{"compound": "VO2(OH)⁺ → O⁺ + VO(OH) in the gas phase", "method": "ωB97M-V//ωB97X-D3(BJ)", "remark": "not checked against measurements; unsure, as CCSD(T) disagrees; the double hybrid and the other functionals disagree", "energy change on dissociation at 0 K [eV]": 8.37}
{"compound": "removal of one neutral fluorine atom from WFCl3⁺ in vacuum to leave WCl3⁺", "method": "ωB97M-V//ωB97X-D3(BJ)", "remark": "not checked against measurements; a ground state's spin is unsure", "energy change on dissociation at 0 K [eV]": 5.07}
{"compound": "gas-phase dissociation Ti(NH2)2(NMe2)2⁺ → Ti(NH2)(NMe2)2 + NH2⁺", "method": "ωB97M-V//ωB97X-D3(BJ)", "remark": "not checked against measurements", "energy change on dissociation at 0 K [eV]": 7.78}
{"compound": "gas-phase dissociation Te(iPr)F⁻ → Te(iPr) + F⁻", "method": "ωB97M-V//ωB97X-D3(BJ)", "remark": "not checked against measurements; a structure keeps a stray imaginary mode", "energy change on dissociation at 0 K [eV]": 1.22}
{"compound": "gas-phase dissociation Nb(O)Me2⁺ → NbMe2⁺ + O", "method": "ωB97M-V//ωB97X-D3(BJ)", "remark": "not checked against measurements", "energy change on dissociation at 0 K [eV]": 6.93}
{"compound": "gas-phase reaction CHI3⁻ → CI3 + H⁻", "method": "ωB97M-V//ωB97X-D3(BJ)", "remark": "not checked against measurements", "energy change on dissociation at 0 K [eV]": 4.62}
{"compound": "gas-phase dissociation YCp3⁺ → YCp2 + Cp⁺", "method": "ωB97M-V//ωB97X-D3(BJ)", "remark": "not checked against measurements", "energy change on dissociation at 0 K [eV]": 5.31}
{"compound": "gas-phase dissociation HfCl3(StBu)⁺ → HfCl3 + StBu⁺ (rearranged)", "method": "ωB97M-V//ωB97X-D3(BJ)", "remark": "not checked against measurements", "energy change on dissociation at 0 K [eV]": 1.33}
{"compound": "gas-phase dissociation Ga(CH2tBu)Cl2⁺ → Ga(CH2tBu)Cl + Cl⁺", "method": "ωB97M-V//ωB97X-D3(BJ)", "remark": "not checked against measurements", "energy change on dissociation at 0 K [eV]": 7.88}
{"compound": "VO2F⁺ → F⁺ + VO2 in the gas phase", "method": "ωB97M-V//ωB97X-D3(BJ)", "remark": "not checked against measurements; the double hybrid and the other functionals disagree", "energy change on dissociation at 0 K [eV]": 11.56}
{"compound": "gas-phase dissociation SnEt3⁻ → SnEt2 + C2H5⁻", "method": "ωB97M-V//ωB97X-D3(BJ)", "remark": "not checked against measurements", "energy change on dissociation at 0 K [eV]": 3.39}
{"compound": "gas-phase fragmentation reaction [Y(SiH3)Cl2]⁺ → [SiH3]⁺ + YCl2", "method": "ωB97M-V//ωB97X-D3(BJ)", "remark": "not checked against measurements", "energy change on dissociation at 0 K [eV]": 2.21}